When the gas-phase dissociation furan → C4H3O (SMILES [c]1ccoc1) + H is calculated with r2SCAN-D4//ωB97X-D3(BJ) (remark: not checked against measurements), the bond dissociation energy D_0 is 4.90 eV.
When C replacing O (C_O) in alpha-quartz silica (charge +1, spin 1/2, about C1 symmetry, nucleus: Si with 3 O at 1.58 to 1.86 Å and 1 C at 1.84 Å, part of the defect, 1.84 Å from the atom with the most spin) is calculated with r2SCAN on HSE06 geometries (remark: this charge is never the stable one), the spin density integrated over the atom's Voronoi cell is 0.016 electrons.
When a Zn atom (bonded to 5 O at 1.99 to 2.35 Å) in amorphous InGaZnO4 (cooled at 270 K/ps) (defect-free, quenched sample 5) is calculated with HSE06 on r2SCAN geometries (remark: such values missed their lab check; a learned potential made the glass), the C_Q(⁶⁷Zn) is 22.8 MHz.
We ran RPBE on TiN (titanium nitride) in Fm-3m, cubic (compression ∥ [110], all other σij = 0) (remark: past the first instability in r2SCAN) and found that its true compressive stress at 20% compression is 116.0 GPa, its true compressive stress at 22% compression is 123.0 GPa, its true compressive stress at 23% compression is 124.5 GPa, its true compressive stress at 24% compression is 125.9 GPa, its true compressive stress at 25.2% compression is 129.1 GPa and its true compressive stress at 26% compression is 128.0 GPa.
When the gas-phase ion-pair formation e⁻ + Ta(NEt2) → Ta⁻ + NEt2⁺ (rearranged) + e⁻ is calculated with PBE0-D3(BJ)//ωB97X-D3(BJ) (remark: not checked against measurements; an atom's spin-orbit lowering may be too small), the thermochemical threshold Eth(0 K) is 8.55 eV.
When a vacant O site near the amorphous HfO2/monolayer WS2 interface (molecular O2 reference state, Fermi level at Ev of the WS2 monolayer, site bonded to 2 Hf lying 1.1 Å into amorphous HfO2 from interface 1) is calculated with r2SCAN+rVV10 (remark: one site in one model; not checked against measurements), the formation energy of the defect with charge q = +1 is 3.87 eV.
When H segregated to the Σ3(110) twist grain boundary of bcc Mo (solute coverage of one atom per 0.84 nm²) is calculated with r2SCAN (remark: only its sign was checked against measurements), the ΔW_sep per solute atom (Rice-Wang), solute at the most stable site of either fracture surface, negative for embrittlement is -0.83 eV and the change in work of separation per unit area (solute at its most stable site on either fracture surface) is -0.16 J m⁻².
We ran r2SCAN with semicore states on a Ga atom (bonded to 5 O at 1.87 to 2.06 Å) in amorphous Ga2O3 (a-Ga2O3) (melt-quench model no. 1, without defects) (remark: such values missed their lab check; a learned potential made the glass) and found that its ⁷¹Ga quadrupole coupling constant (C_Q) is -12.2 MHz.
When a Zn atom (bonded to 4 O at 1.93 to 2.09 Å; 2.1 Å from the defect's centre; 6.8 Å into the amorphous InGaZnO4 from the interface) at an O vacancy (charge +2; 6.4 Å into the amorphous InGaZnO4 from the interface) in a stack of bilayer of a-Al2O3 on top of a-InGaZnO4 is calculated with PBEsol ΔSCF on HSE06 geometries (remark: atoms' shifts narrowly missed their lab check; one small model of the interface; includes a wider rearrangement of the stack; atoms move off their sites; the defect has rebonded away from its first site), the ΔEB(Zn 2p) relative to the same atom in the defect-free system is 0.76 eV, the initial-state part of the defect-induced Zn 2p BE shift (same atom, with vs. without the defect) is 0.81 eV and the Zn 2p ΔBE, final-state part (with defect minus without, same atom) is -0.05 eV.
We ran PBE0-D3(BJ) on r2SCAN+rVV10 geometries on the reaction Si-N + H2 → Si-H + H-N of one molecule with one Si-N bond in non-crystalline Si2N2O (lowest value found among bonds of this type) (remark: barely checked against measurements; a learned potential made the glass; probably about 0.2 eV too low, to judge by coupled cluster on molecules) and found that its transition-state energy relative to the gas-phase molecule and pristine glass is 0.97 eV.
We ran scalar-relativistic CCSD(T) on an isolated pair of neutral Ca and Os atoms (lowest electronic state found, head-on collision, by centre-of-mass energy) (remark: not checked against measurements; lacks spin-orbit coupling, which matters here; less sure, as one determinant describes the pair poorly) and found that its closest-approach distance at 1 eV is 1.926 angstrom.
We ran optB88-vdW//r2SCAN+rVV10 on RuO4 adsorbed on a full inhibitor layer of acetic acid (bound by AcOH → C2H3O2* + ½ H2; 6.7 per nm²), less one molecule per cell, on bare Cu(111) (1.48 nm² cell) (remark: not checked against measurements; the inhibitors move aside, over an unknown barrier) and found that its E_ads of the molecule (negative = bound) is -1.75 eV.
We ran B3LYP-D4/C-PCM with no outer waters on [Al(C2H5O7P2)(OH)(H2O)3]⁻ in aqueous solution (octahedral, singlet, ligand bound by 2 phosphoryl O, protonated at alcohol O and phosphoryl O; ligand, in any protonation state: 1-hydroxyethane-1,1-diphosphonate) and found that its oxygen–hydrogen bond length for the most positive hydrogen is 0.972 angstrom, its zero-point vibrational energy (ZPVE) is 491.5 kJ/mol and its coordination number of Al is 6.
When gaseous Cu(hfac) (name: (hexafluoroacetylacetonato)copper) is calculated with binary-encounter-Bethe (BEB) theory on Hartree-Fock orbitals with an ωB97M-V threshold (remark: not checked against measurements; its ionization threshold is unsure; Hartree-Fock's electronic state may differ from DFT's), the ⟨σ_ion v⟩ for Maxwellian electrons at kT_e = 2 eV is 1.9e-16 m³/s, the ⟨σ_ion v⟩ for Maxwellian electrons at kT_e = 3 eV is 1.5e-15 m³/s, the ⟨σ_ion v⟩ for Maxwellian electrons at kT_e = 5 eV is 1.1e-14 m³/s and the ⟨σ_ion v⟩ for Maxwellian electrons at kT_e = 10 eV is 7.6e-14 m³/s.
We ran r2SCAN+rVV10 on Cl2 on Si(110) terminated by one H atom per surface Si atom (molecular adsorbate, areal density 0.80 nm⁻²) (remark: at best metastable, as a reacted form is lower in r2SCAN+rVV10) and found that its adsorbate net charge from Bader analysis is -0.08 e and its shift in the local vacuum level above the surface upon adsorption is 0.21 eV.
When the Ir(CO)3⁻ + Br dissociation channel of electron attachment to an isolated IrBr(CO)3 molecule is calculated with ωB97M-V//ωB97X-D3(BJ) (remark: not checked against measurements), the thermochemical threshold Eth(0 K) is 1.05 eV.